First-principles data

With GGA-PBE, we obtain for a neutral germanium vacancy (VGe) (site 1 of 2) in 4H-germanium (32-atom cell, from the pure elements) (remark: doubtful) a ΔE$_f$ of 2.12 eV.
Calculations on Al1 Cd2 Ga1 In2 O8 in C2/m with HSE06@PBE yield a calculated energy gap of 2.60 eV.
Calculations on a (111)-oriented slab of wolfram (about 7 Å thick) with revPBE yield a near-Fermi-level density of states (DOS, window half-width ≈ 0.2 eV) of 0.919 states/eV per atom.
With revPBE+D3(BJ), we obtain for a (111)-oriented Bi3 Sr1 surface in Pm$\bar{3}$m (5.8 Å film) a near-Fermi-level density of states (DOS, window half-width ≈ 0.2 eV) of 0.624 states/eV per atom.